Calculated properties

Task: estimate the DFT (r2SCAN) result for In2GaAlSbAs3 (P1).
Answer: formation energy per atom -0.39 eV atom⁻¹

Task: estimate the hybrid DFT (HSE06) result for TiV₂C (Cmcm).
Answer: density of electronic states g(E) within roughly 0.2 eV on either side of the Fermi level 0.463 states/eV per atom, Voigt–Reuss–Hill shear modulus 124.5 GPa, Young's modulus E in the Hill approximation 318.5 GPa, isotropic Poisson ratio (VRH) 0.279, longitudinal sound velocity vl (polycrystalline) 8.261 km s⁻¹ and shear sound speed (polycrystalline) 4.572 km s⁻¹

Task: estimate the HSE12s result for SrZrSeO₆ (P312) (on the lattice of SrZrTeO6).
Answer: calculated smallest direct gap 3.845 eV

Q: What does DFT-LDA give for Tl₂SiSe₃ (P1̄) (remark: doubtful: it includes the strain energy of another functional's geometry)?
A: The formation energy per atom is -0.38 eV atom⁻¹.

Task: estimate the DFT (r2SCAN) result for Rb₂In₂PbSn (P4mm) (+5.4% shear strain between [001] and [110]).
Answer: strain energy Es 2.254 meV per atom and tangential stress 0.379 GPa

Q: What does DFT-LDA give for Au₃TaSe₄ (P4̄3m)?
A: The calculated smallest direct gap is 0.736 eV.

Task: estimate the PET-MAD-S 1.6 (machine-learned potential) result for BaPdAlGa (R3m).
Answer: Voigt–Reuss–Hill shear modulus 25.10 GPa, Young's modulus E in the Hill approximation 65.98 GPa, c11 121.2 GPa, c12 64.98 GPa, c13 24.43 GPa and c33 85.87 GPa

Task: estimate the LDA (VWN) result for 2H-VS₂ (P6₃/mmc).
Answer: density of electronic states g(E) within roughly 0.2 eV on either side of the Fermi level 0.938 states/eV per atom, spin polarisation near the Fermi level -10.88 % and maximum site-projected spin moment 0.262 Bohr magnetons

Q: What does DFT (r2SCAN) give for Ni4Sn5Ge3 (P-43m) (+2.4% uniaxial strain along [001], other dimensions held) (remark: without LO-TO splitting)?
A: The highest optical phonon frequency at Γ is 209 cm-1.

Q: What does hybrid DFT (HSE06) give for LaAgCuAl₃ (P6̄m2) (on the lattice of LaAgCuZn3)?
A: The calculated Eg is 0.00 eV.

Task: estimate the DFT (PBEsol) result for NbNi₃ (P6₃/mmc) (remark: without LO-TO splitting).
Answer: highest optical phonon frequency at Γ 271 cm-1

Q: What does DFT-LDA give for CaSr₂Sb₂ (P3̄m1) (remark: doubtful: the gap is so narrow that the bands may be inverted)?
A: The average electron effective mass is 0.38 m_0.